DFT results

Crystal  Space group  Case  Functional  Result
La3Pt2Si4  C2/m, No. 12  (110) facet, 7.8 Å film  r2SCAN+SOC  work function 3.45 eV
MgNi2Al  Fm-3m, No. 225  (110) facet, 8.3 Å film  BLYP  theoretical band gap 0.00 eV